Computed values

crystal; symmetry; case; functional; remark; result
CrAl3; P63/mmc; (0001) surface, 9.1 Å film; WC; -; "density of states within about 0.2 eV of the Fermi level 0.577 states/eV per atom; spin polarisation near the Fermi level 11.63 %; largest spin moment on one atom 2.321 μB"
Ba2AuCu; #225; -; DFT-HSE06; -; "density of states within about 0.2 eV of the Fermi level 0.791 states/eV per atom; mean Fermi velocity 5.796 10⁵ m/s"
Zr3VSe8; R-3m; sheet, 1 layer; rVV10; -; "density of states within about 0.2 eV of the Fermi level 0.458 states/eV per atom; spin polarisation near the Fermi level 85.19 %; largest spin moment on one atom 1.277 μB"
MnGaSn; -; thin (001)-oriented layer, thickness of about 12 Å, with substitution of the outermost Sn by Ge; DFT-HSE06; -; "density of states within about 0.2 eV of the Fermi level 0.318 states/eV per atom; spin polarisation near the Fermi level -22.91 %; largest spin moment on one atom 3.868 μB"
VRh8; I4/mmm; -; DFT-HSE06; -; density of states within about 0.2 eV of the Fermi level 0.730 states/eV per atom
(100) NbMo2Al8 surface; #12; 9.1 Å thick film; HSE12s; -; density of states within about 0.2 eV of the Fermi level 0.372 states/eV per atom
Y2PtTe; -; (11-20) film, about 10 Å thick (on the ordered crystal's own axes); DFT (LDA); -; density of states within about 0.2 eV of the Fermi level 0.550 states/eV per atom
FeAl; Imma; (010) surface, 8.0 Å film; DFT-HSE06; -; "density of states within about 0.2 eV of the Fermi level 0.230 states/eV per atom; spin polarisation near the Fermi level -3.87 %; largest spin moment on one atom 3.119 μB"
IrGe; Pnma; (110) surface, 9.0 Å film; HSE03; -; density of states within about 0.2 eV of the Fermi level 0.385 states/eV per atom
Sc3PTe; P21/m; (010) surface, 3.9 Å film; DFT-PBEsol; -; density of states within about 0.2 eV of the Fermi level 0.965 states/eV per atom
Co2GaGe2; P-3m1; (0001) surface, 9.4 Å film; r2SCAN+rVV10; -; density of states within about 0.2 eV of the Fermi level 0.532 states/eV per atom
Sc2GaTe; Cmcm; (010) surface, 11.0 Å film; DFT-PBEsol; -; density of states within about 0.2 eV of the Fermi level 0.853 states/eV per atom
(111) Sc2Ir6B surface; #225; 9.2 Å thick film; DFT-PBEsol; -; density of states within about 0.2 eV of the Fermi level 0.874 states/eV per atom
(11-20) HgSbAs surface; #156; 15.8 Å thick film; DFT-PBEsol; -; density of states within about 0.2 eV of the Fermi level 0.283 states/eV per atom
Mo2RuCu; P4mm; (110) surface, 4.5 Å film; DFT (LDA); doubtful; density of states within about 0.2 eV of the Fermi level 0.886 states/eV per atom
(10-10) Ti2Rh3Cu surface; #164; 11.1 Å thick film; DFT-HSE06; -; density of states within about 0.2 eV of the Fermi level 0.418 states/eV per atom